With r²SCAN, we obtain for a neutral Si vacancy (site 6 of 7) in W3MoGeSi7 [Pm] (24-atom cell) a mean density of states in a window of roughly ±0.4 eV centred on E_F of 0.363 states/eV per atom.
With PBE, we obtain for HfPtSe4 [P-3m1] (remark: doubtful: the average over energy may be far from the value at the Fermi level itself, and can even change the other way) a mean density of states in a window of roughly ±0.4 eV centred on E_F of 0.129 states/eV per atom.